First-principles data

With B2GP-PLYP-D3(BJ)//ωB97X-D3(BJ), we obtain for the gas-phase dissociative ionization e⁻ + AlMeI2 → AlI2 + CH3⁺ + 2 e⁻ (remark: not checked against measurements) a 0 K thermochemical threshold energy of 13.09 eV. With B2GP-PLYP-D3(BJ)//ωB97X-D3(BJ), we obtain for the gas-phase dissociative electron attachment e⁻ + GeMeF → GeMe + F⁻ (remark: not checked against measurements) a 0 K thermochemical threshold energy of 2.08 eV. Calculations on the gas-phase ion-pair formation e⁻ + SiH2(PH3) → SiH(PH3)⁺ + H⁻ + e⁻ with PBE0-D3(BJ)//ωB97X-D3(BJ) (remark: not checked against measurements) yield a 0 K thermochemical threshold energy of 9.52 eV. Calculations on the gas-phase dissociative ionization e⁻ + BMe3(NH3) → BMe3 + NH3⁺ + 2 e⁻ with CCSD(T)//ωB97X-D3(BJ) (remark: not checked against measurements) yield a 0 K thermochemical threshold energy of 10.70 eV. Calculations on the reaction ZnClI(g) + e⁻ → ZnI⁺(g) + Cl(g) + 2e⁻ with PBE0-D3(BJ)//ωB97X-D3(BJ) (remark: not checked against measurements) yield a 0 K thermochemical threshold energy of 12.59 eV. With ωB97M-V//ωB97X-D3(BJ), we obtain for the gas-phase reaction e + BCl(NH2) → B(NH2) + Cl⁺ + 2e (remark: not checked against measurements) a 0 K thermochemical threshold energy of 16.61 eV. Calculations on the gas-phase dissociative ionization e⁻ + Htriaz → (CH3)2CHNNNH + iPr⁺ + 2 e⁻ (parent molecule: 1,3-diisopropyltriazene) with PBE0-D3(BJ)//ωB97X-D3(BJ) yield a 0 K thermochemical threshold energy of 10.42 eV. Calculations on the gas-phase ion-pair formation e⁻ + InMe2(NHtBu) → InMe(NHtBu)⁺ + CH3⁻ + e⁻ with r2SCAN-D4//ωB97X-D3(BJ) (remark: not checked against measurements) yield a 0 K thermochemical threshold energy of 8.47 eV. With B2GP-PLYP-D3(BJ)//ωB97X-D3(BJ), we obtain for the gas-phase dissociative ionization e⁻ + Et2O → CH3CHOCH2CH3 + H⁺ + 2 e⁻ (parent molecule: diethyl ether) (remark: this method's mean absolute error is over its lab check's limit) a 0 K thermochemical threshold energy of 17.50 eV. With CCSD(T)//ωB97X-D3(BJ), we obtain for the gas-phase dissociative ionization e⁻ + C(OH) → C⁺ + OH + 2 e⁻ (remark: not checked against measurements) a 0 K thermochemical threshold energy of 16.64 eV. With r2SCAN-D4//ωB97X-D3(BJ), we obtain for the gas-phase ion-pair formation e⁻ + InCl(NMe2)2 → In(NMe2)2⁺ + Cl⁻ + e⁻ (remark: not checked against measurements; a ground state's spin is unsure) a 0 K thermochemical threshold energy of 6.80 eV. With CCSD(T)//ωB97X-D3(BJ), we obtain for Si(NH2)3⁻ formation by electron attachment to gas-phase SiH(NH2)3 with loss of a neutral hydrogen atom (remark: not checked against measurements) a 0 K thermochemical threshold energy of 3.27 eV.